First-principles data

Formula  Space group  Theory  Vzz at the La nucleus [×10²¹ V/m²]  ηQ(La)  abs(CQ) for La [MHz]  Highest nuclear quadrupole resonance frequency of lanthanum [MHz]  Vzz at the Rh nucleus [×10²¹ V/m²]  ηQ(Rh)
orthorhombic LaRhCuAl₅  Imm2, orthorhombic  r2SCAN  12.9  0.05  64.2  13.8  1.18  0.69